Simulation summary

r²SCAN+rVV10 predicts that a top Ga atom (originally bonded to 5 F) carrying 2 OH (the surface has 2 F fewer) on GaF3(01-12) at its fivefold site (2.01 nm² cell) has a net Bader charge on the Ga atom of 2.15 e, a summed ligand Bader charge of -1.24 e, an outward displacement of the Ga atom of 0.04 angstrom, a bond length from the Ga atom to its nearest bonded surface atom of 1.84 angstrom and a number of surface atoms still bonded to the Ga atom of 3.